DFT results

Crystal, Space group, Functional, Remark, Heat of formation [eV/atom]
LiSr2NSe, P4/mmm, PBEsol+D3, -, -1.43
Nb6Mn4CoPd, I4/mmm, PBEsol, -, -0.09
VCo₂Zn, P4/mmm, PET-OMat-S (machine-learned potential), -, -0.15
In2Ga5Sb4As3, Cm, LDA, doubtful: it includes the strain energy of another functional's geometry, -0.16